crystal	system	theory	remark	result
B2 MgAg	crystal structure from r2SCAN	GGA-PBEsol	-	specific Sharvin conductance, (001) plane 0.798 ×10¹⁵ S/m²; specific Sharvin conductance, (110) plane 0.805 ×10¹⁵ S/m²; specific Sharvin conductance, (111) plane 0.855 ×10¹⁵ S/m²
Si	complex of substitutional C and a vacancy, charge +1, spin 1/2, about C3v symmetry, nucleus: Si with 4 Si at 2.35 to 2.41 Å, 3.75 Å from the atom with the most spin, mean of 6 alike	PBEsol on HSE06 geometries	sensitive to the k-mesh	Voronoi atomic spin population ρ 0.010 electrons
Ti(cyclo[CCHCHCHCH]) adsorbed on Si-terminated C54-TiSi2(111)	-	r2SCAN+rVV10//rev-vdW-DF2	the same calculation in rev-vdW-DF2 missed its lab check	formation energy referenced to solid Ti and gas-phase CH₄ and H₂ 4.61 eV
breaking of the Si–N bond by an aqueous HF₂⁻ ion in a Si(NHSiH₃)(OSiH₃)(OH)-NHSiH₃ cluster representing silicon oxynitride	1 M etchant, 3 more waters treated explicitly, associative channel	ωB97M-V/SMD//B3LYP-D4	this method missed its lab check	Gibbs free energy of TS3 (Si-N bond cleavage) relative to the separated reactants at 25 °C 7.2 kJ mol⁻¹; relative free energy of the product complex (PC) at 25 °C, with the sum of the isolated reactants set to zero -34.1 kJ mol⁻¹